First-principles data

orthorhombic ordered In₀.₂₅Al₀.₇₅P (space group Amm2) (+2% (100) biaxial strain, out-of-plane dimension fixed) was studied in WC, where its calculated direct gap E_g,dir equals 1.334 eV.

Within LDA, PtCu (space group Pm-3m) (remark: doubtful: it includes the strain energy of another functional's geometry) is found to have a formation energy of -0.08 eV/atom.

Within r²SCAN, rhombohedral ordered ScTe₀.₅S₀.₅ (space group R3̄m) is found to have a cell volume per atom of 21.4 Å³ per atom.

orthorhombic SnCa₂O₄ (space group Pbam) (+3% (001) biaxial strain, out-of-plane dimension fixed) was studied in PBEsol, where its calculated bandgap equals 2.67 eV. Experiment gives unstrained SnCa2O4 (Pbam) a band gap of 5.05 eV.

orthorhombic Bi₉Cd₄Sr₉ (space group Pbam) (under biaxial strain of +2% in the (010) plane) was studied in optB88-vdW, where its DOS near E_F (about ±0.4 eV) equals 0.313 states/eV per atom, its strain energy per atom equals 4.895 meV/atom and its average of the two in-plane principal stresses (tension taken as positive) equals 1.035 GPa.

Within HSE06, cubic ZnPt₂ (space group Fd3̄m) is found to have a lowest zone-center optical phonon frequency (negative if imaginary) of -83.22 cm-1.

CaMn2P2 (space group I4/mmm) (+1% biaxial strain in the (001) plane) was studied in r²SCAN, where its magnetization M equals 0.56 μB/atom.

Within LDA, tetragonal AlAg₂Ca₃ (space group P4/mmm) is found to have a DOS near E_F (about ±0.2 eV) of 0.645 states/eV per atom.

monoclinic Li₃Cu₂Au₄ (space group C2/m) was studied in HSE06, where its formation energy equals -0.33 eV/atom.

Within DD-r2SCANH, TeBr3 (space group Cm) is found to have a calculated direct gap E_g,dir of 3.586 eV.

cubic Zn₇W (space group Fm3̄m) was studied in PBEsol, where its cell volume per atom equals 14.1 Å³ per atom.

Within HSE06, tetragonal CuMo₂Al₃ (space group P4/mmm) is found to have an elastic tensor component C33 of 273.7 GPa, an elastic tensor component C44 of 62.79 GPa, a Poisson's ratio (Voigt–Reuss–Hill average) of 0.314, a speed of sound (longitudinal, polycrystalline) of 5.950 km/s, a transverse elastic wave velocity in the polycrystal of 3.101 km/s and a Θ_D (elastic) of 420.0 K.

tetragonal AlCrLa₂O₆ (space group P4/mmm) was studied in PBEsol (remark: not the ground state), where its elastic tensor component C33 equals 398.6 GPa, its elastic tensor component C44 equals 116.4 GPa, its max. atomic spin moment m_s equals 2.322 μB, its Poisson's ratio (Voigt–Reuss–Hill average) equals 0.248, its speed of sound (longitudinal, polycrystalline) equals 7.413 km/s and its transverse elastic wave velocity in the polycrystal equals 4.291 km/s.

rhombohedral Zn₃La₄ (space group R3̄) was studied in r²SCAN, where its bulk modulus K equals 43 GPa.

CrFePt6 (space group P4/mmm) (+0.8% biaxial strain in the (110) plane) was studied in r²SCAN, where its lattice parameter a equals 5.502 angstrom, its unit-cell parameter c equals 3.936 angstrom, its calculated density equals 17.82 g cm⁻³, its average nearest-neighbor distance equals 2.743 angstrom, its shortest Pt–neighbor distance in the first coordination shell equals 2.735 angstrom and its longest Pt–neighbour distance in the first coordination sphere equals 2.791 angstrom.

Within TASK, trigonal ScHgCsCl₆ (space group P312) (remark: doubtful) is found to have a hole effective mass (harmonic mean over directions) of 6.436 m_e.

Cd6SnO8 (space group Fm-3m) (at 2 GPa) was studied in HSE06, where its calculated bandgap equals 1.46 eV.

orthorhombic Co₅Cu (space group Cmmm) was studied in PBEsol, where its lowest zone-center optical phonon frequency (negative if imaginary) equals 172.3 cm-1.

monoclinic InB₃P₃As (space group Cm) (2 GPa) was studied in PBEsol, where its cell volume per atom equals 14.9 Å³ per atom.

trigonal ordered Ga₀.₅Al₀.₅As (space group P3m1) was studied in PBEsol, where its average electron effective mass equals 0.09 m_e.

monoclinic BaCF (space group C2/m) was studied in mBJ, where its average electron effective mass equals 1.15 m_e.

tetragonal AuRhFe (space group P4/nmm) was studied in rMS-RPBEl (remark: doubtful: it includes the strain energy of another functional's geometry), where its formation energy equals 0.00 eV/atom.

Within HSE03, ZrPdSi3 (space group P2/m) is found to have a calculated bandgap of 0.00 eV.

tetragonal ordered Ba₀.₈Ca₀.₂O (space group I4/m) was studied in rSCAN, where its cell volume per atom equals 19.7 Å³ per atom.

tetragonal CTe₂ (space group P4₂/mnm) (3 GPa) was studied in r2SCAN+rVV10, where its cell volume per atom equals 28.4 Å³ per atom.

rhombohedral Cd₂Pb₃S₃Te₂ (space group R3m) (uniaxial strain ε = +3% along [11̄00]) was studied in HSE06, where its lattice parameter a equals 4.323 angstrom, its unit-cell parameter c equals 52.50 angstrom, its calculated density equals 7.206 g cm⁻³, its average nearest-neighbor distance equals 2.832 angstrom, its shortest Te–neighbor distance in the first coordination shell equals 2.880 angstrom and its longest Te–neighbour distance in the first coordination sphere equals 3.772 angstrom.

Within PET-OMat-S (machine-learned potential), Rh3Tl4 (space group R-3m) is found to have a formation energy of 0.11 eV/atom.

Within MVS, cubic AuZrF₆ (space group Fm3̄m) is found to have a DOS near E_F (about ±0.2 eV) of 0.785 states/eV per atom.

Al2GaPAs2 (space group Imm2) (+6.75% shear strain between [100] and [001]) was studied in PBEsol, where its average nearest-neighbor distance equals 2.381 angstrom, its shortest Al–neighbor distance in the first coordination shell equals 2.368 angstrom and its longest Al–neighbour distance in the first coordination sphere equals 2.480 angstrom.

orthorhombic CaSrAsN (space group Cmcm) was studied in optB88-vdW (remark: doubtful: it includes the strain energy of another functional's geometry), where its formation energy equals -0.95 eV/atom.

trigonal PtSnTiS₆ (space group P3m1) (under biaxial strain of -0.8% in the (0001) plane) was studied in r2SCAN+rVV10, where its perpendicular strain ε_⊥ along the (0001) normal equals 0.735 %.

Within r²SCAN, monoclinic HfScLu₃N₄ (space group Cm) is found to have a cell volume per atom of 14.1 Å³ per atom.